Simulation summary

Al4NiCs2Si2 (space group Ccce, orthorhombic)
functional: r2SCAN+rVV10
bulk modulus: 22 GPa

In3Zn10Au14Li (space group P6_3/mmc, hexagonal)
functional: r2SCAN
density: 13.10 g/cm3
crystal binding energy relative to isolated atoms: 2.81 eV per atom
N(E_F): 0.242 per eV per atom

Ga2Mg4LiNaTe8 (space group P-42m, tetragonal)
functional: r2SCAN+rVV10
density: 4.09 g/cm3
energy relative to competing phases: 26 meV/atom
crystal binding energy relative to isolated atoms: 3.10 eV per atom

CuBi2YO4Br2 (space group I-4m2, tetragonal), (001) face, slab: large
functional: the study of adsorption in HSE06+D4 (starting from r2SCAN's structures)
CO adsorption energy (HSE06+D4): -0.92 eV

InCs3O3 (space group Cmce, orthorhombic)
functional: HSE06
calculated E_gap: 3.71 eV

PtMo (space group Pmma, orthorhombic), (100) face
functional: r2SCAN
work function Φ: 5.10 eV

Zr3Au4Sn4 (space group P-43m)
functional: HSE06
calculated E_gap: 0.58 eV

AgTa35Te5Se5 (space group I4, tetragonal)
functional: r2SCAN+rVV10
magnetic moment per atom: 0.00 μB per atom

Rh2Ni5Fe (space group I4/mmm, tetragonal)
functional: r2SCAN
magnetic moment per atom: 1.14 μB per atom

Ga2Ge2O7 (space group C2/m, monoclinic)
functional: PBEsol
density: 5.27 g/cm3
energy relative to competing phases: 85 meV/atom

PtNi3Ge4 (space group Pm, monoclinic), (011) face
functional: r2SCAN
r2SCAN E_ads(H2O, molecular): -0.26 eV

Zn2SiS4 (space group C2, monoclinic)
functional: HSE06
calculated E_g (direct): 3.46 eV

Ag2BaSiTe4 (space group I222, orthorhombic)
functional: HSE06
calculated E_gap: 0.57 eV

IrPt3Si2 (space group Pmmm)
functional: r2SCAN
atomic volume: 15.1 Å^3/atom

NaHf4N5 (space group R-3m)
functional: r2SCAN+rVV10
density: 11.10 g/cm3
energy relative to competing phases: 22 meV/atom
crystal binding energy relative to isolated atoms: 7.00 eV per atom
N(E_F): 0.13 per eV per atom

Ga2Al7As9 (space group P3m1)
functional: HSE06
calculated E_gap: 1.89 eV